Simulation summary

When the etch step F2(g) → F (on a further Si and a further Si) + F (on a further Si), with the surface's Si-Si and Si-Si parted (the first reaction of F2 near the Si-O back bond of (*O)2(*SiH)SiH; O inserted in two of its back bonds) on dimerized Si(100)-(2×1) with one terminal Si-H bond per dimer atom (supercell cross-section 1.18 nm²) is calculated with r2SCAN+rVV10 (remark: not checked against measurements), the reaction energy (from the separated reactants to the product) is -5.60 eV.

We ran r2SCAN+rVV10 on O-adsorbed W(110) (θ = 28.3 O/nm², initially adsorbate-free surface) (0.85 nm^2 surface supercell) (remark: a rebuilt layer, which a real surface needn't reach) and found that its mean Bader charge before the modification (lifted surface W bonded to 5 O of the added atoms) is -0.07 e and its mean Bader charge after the modification (lifted surface W bonded to 5 O of the added atoms) is 3.02 e.

We ran harmonic transition-state theory on r2SCAN+rVV10//rev-vdW-DF2 on the conversion of adsorbed CH3C(O)2CHC(CH2)O and adsorbed oxygen into adsorbed CH3C(O)2CHC(CH)O and adsorbed OH on Mo(110) (remark: the same calculation in rev-vdW-DF2 missed its lab check on barriers) and found that its log10 of the forward rate constant in s⁻¹ (200 °C, per site at unit coverages) is -2.8, its log10 of the forward rate constant in s⁻¹ (300 °C, per site at unit coverages) is 0.0, its log10 of the forward rate constant in s⁻¹ (400 °C, per site at unit coverages) is 1.9 and its log10 of the backward rate constant in s⁻¹ (300 °C, per site at unit coverages) is 7.8.

When H2O_ad + O_ad → 2 OH_ad on the mixed Al–Ir termination of IrAl(110) is calculated with rev-vdW-DF2, the O-H distance in the transition state (breaking bond) is 1.09 Å, the H-O distance in the transition state (forming bond) is 1.41 Å, the magnitude of the transition state's imaginary frequency (rigid slab) is 114 cm-1, the net Bader charge on the adsorbate in the transition state is -1.38 e and the zero-point correction to the forward barrier is -0.05 eV.

When the dissociation of adsorbed RhH(PF3)4 into adsorbed Rh(PF3)4 and H on the Al/Rh-terminated RhAl(110) surface is calculated with RPBE//rev-vdW-DF2 (remark: further bonds break past the saddle), the energy of the transition state relative to the gas-phase reactant is 1.19 eV.

We ran ωB97M-V/C-PCM//B3LYP-D4 on the aqueous cleavage of the Si-O bond of SiH3-OSiH3 (a cluster model of hydrogen silsesquioxane) by acid hydrolysis with H3O⁺ (3 additional explicit H₂O, etchant at 1 mol L⁻¹, associative reaction path) (remark: this method missed its lab check; probably too high, as the hydronium must stay beside the bond) and found that its Gibbs energy of the reactant complex relative to the separated reactants (25 °C) is 43.0 kJ/mol, its Gibbs energy of the first intermediate relative to the separated reactants (adduct, 25 °C) is 77.8 kJ/mol, its Gibbs energy of the second transition state relative to the separated reactants (H transfer, 25 °C) is 70.6 kJ/mol, its Gibbs energy of the second intermediate relative to the separated reactants (adduct, 25 °C) is 65.0 kJ/mol, its Gibbs energy of the third transition state relative to the separated reactants (Si-O breaks and H transfer, 25 °C) is 69.3 kJ/mol and its Gibbs energy of the product complex relative to the separated reactants (25 °C) is 51.8 kJ/mol.

We ran r2SCAN on an O atom (bonded to 1 In, 2 Ga and 1 Zn; 3.95 Å from the defect) at an O vacancy (charge 0; the missing O was bonded to 2 Ga and 2 Zn; nearest metals Ga at 1.5 Å, Zn at 1.8 Å, Zn at 1.9 Å, Ga at 2.4 Å and Zn at 3.5 Å) in melt-quenched amorphous InGaZnO4 (quench rate 3 K/ps) (remark: not checked against measurements; a learned potential made the glass; with the core hole its sign may differ) and found that its initial-state O 1s binding-energy shift (relative to its element's mean in the defect-free film) is 0.09 eV and its initial-state O 1s binding-energy shift (relative to the same atom without the defect) is -0.03 eV.

When the [010]-tilt symmetric (109) grain boundary in WSi2 (C11b structure) is calculated with r2SCAN + Landauer transport (remark: this method missed its lab check on pure metals' clean boundaries; sensitive to the cell, as the crystal has few channels; may not be converged), the specific resistance is 6.40 fΩ m², the mean electron reflection probability is 48.4 % and the Landauer conductance per area is 0.07559 ×10¹⁵ S/m².

We ran transition-state theory on HSE06-D3(BJ)//r2SCAN+rVV10 on the reaction O-H* + AlMe2(OiPr) → O-AlMe(OiPr)* + CH4 (AlMe2(OiPr) = isopropoxodimethylaluminium) at a full inhibitor layer of acetic acid (bound by AcOH + OH* → C2H3O2* + H2O; 3.4 per nm²) on amorphous SiO2 with 4.1 OH per 100 Å² of surface (surface cell area 1.45 nm², p = 10 Pa) (remark: not checked against measurements; an unconfirmed saddle; one patch of a glass that a learned potential made; the separated products may be too high; the slab has a lower form; with estimated vibrations) and found that its log10 of the net rate per site in s⁻¹, ignoring competing reactions (150 °C) is -0.8, its log10 of the net rate per site in s⁻¹, ignoring competing reactions (250 °C) is -1.0 and its log10 of the net rate per site in s⁻¹, ignoring competing reactions (350 °C) is -1.2.

When N on O's site in Si2N2O in Cmc21 (charge +1, spin 1, about Cs symmetry, nucleus: Si with 1 O at 1.62 Å and 3 N at 1.71 to 1.74 Å, 4.17 Å from the atom with the most spin, mean of 2 alike) is calculated with HSE06 (remark: HSE06, which gave the structure, may spread the hole too far; the isotropic part lacks core polarization), the principal ²⁹Si hyperfine value (smallest in size) is -1.77 MHz, the principal ²⁹Si hyperfine value (middle in size) is -1.95 MHz and the principal ²⁹Si hyperfine value (largest in size) is -2.96 MHz.

We ran scalar-relativistic MP2 on the isolated neutral Mo–Ba diatomic system (lowest state identified, atoms colliding head-on, vs. initial relative kinetic energy) (remark: not checked against measurements) and found that its distance of closest approach (at 10 eV) is 1.732 Å, its distance of closest approach (at 30 eV) is 1.514 Å, its distance of closest approach (at 100 eV) is 1.238 Å, its distance of closest approach (at 300 eV) is 0.976 Å, its distance of closest approach (at 1000 eV) is 0.714 Å and its distance of closest approach (at 3000 eV) is 0.514 Å.

When In(acac)3 adsorbed on bare β-Ga2O3(010) (coverage 0.49 per nm², intact) is calculated with rev-vdW-DF2//r2SCAN+rVV10 (remark: not checked against measurements; partly dissociated, with a bond stretched by over 18%; the surface is metastable, as it has a lower form), the adsorption energy (negative if bound) is -4.64 eV.